Calculated properties

Formula & System & Method & Result \\
\hline
bare Ge(100) in the p(2×2) buckled-dimer reconstruction & S atom (bonded to H and C, and to Ge of the surface) of intact adsorbed BuSH, surface coverage 0.78 nm⁻² & r2SCAN+rVV10 & bonded S–H distance 1.35 Å; bonded S–C distance 1.82 Å; S–Ge bond length to the surface 2.47 Å; height h above the top non-H atom of the adsorbate-free slab 1.7 Å \\
hydroxylated monoclinic HfO2(-111), with 2.3 terminal OH, 2.3 bridging OH and 2.3 H2O per nm² & S atom (bonded to H and C, and to Hf of the surface) of intact adsorbed EtSH, coverage 0.76 per nm² & r2SCAN+rVV10 & bonded S–H distance 1.35 Å; bonded S–C distance 1.83 Å; S–Hf bond length to the surface 2.87 Å; height h above the top non-H atom of the adsorbate-free slab 0.9 Å \\